First-principles data

According to HSE06 on r2SCAN geometries, a Zn atom (bonded to 5 O; 3.90 Å from the defect) at an O vacancy holding one H (charge -1; as H on metal; the missing O was bonded to 4 Zn; nearest metals Zn at 1.7 Å, Zn at 1.7 Å, Zn at 1.9 Å, Zn at 2.3 Å and Zn at 3.2 Å) in amorphous In-Zn oxide (In:Zn = 1:2) (remark: such values missed their lab check; a learned potential made the glass; it may ionize in a larger cell; metals trap two of the electrons, and in HSE06 such forms are almost never as stable as charge +1) has a C_Q (e²qQ/h) of ⁶⁷Zn of 13.9 MHz.
At the HSE06 on r2SCAN geometries level, a Zn atom (bonded to 4 O; 3.76 Å from the defect) at an O vacancy (charge 0; the missing O was bonded to 4 Zn; nearest metals Zn at 1.6 Å, Zn at 1.8 Å, Zn at 1.9 Å, Zn at 2.1 Å and Zn at 3.5 Å) in amorphous In-Zn oxide (In:Zn = 1:3) (remark: such values missed their lab check; a learned potential made the glass; the sign means little, as η is near 1) shows a C_Q (e²qQ/h) of ⁶⁷Zn of -20.6 MHz.
According to HSE06 on r2SCAN geometries, a Zn atom (bonded to 4 O at 1.96 to 2.09 Å) in amorphous Ga-Zn oxide (Ga:Zn = 1:1) (defect-free, quenched sample 4) (remark: such values missed their lab check; a learned potential made the glass) has a C_Q (e²qQ/h) of ⁶⁷Zn of 13.0 MHz.
At the DFT (r2SCAN) level, a Zn atom (bonded to 4 O; 3.24 Å from the defect) at an O vacancy (charge +2; the missing O was bonded to 2 Ga and 1 Zn; nearest metals Zn at 2.3 Å, Ga at 2.9 Å, Ga at 2.9 Å, Zn at 3.0 Å and Zn at 3.2 Å) in non-crystalline Ga-Zn oxide of metal composition Ga:Zn = 1:5 (remark: such values missed their lab check; a learned potential made the glass; includes a lasting rearrangement of the glass; the sign means little, as η is near 1) shows a C_Q (e²qQ/h) of ⁶⁷Zn of 31.4 MHz and a quadrupolar asymmetry of 0.96.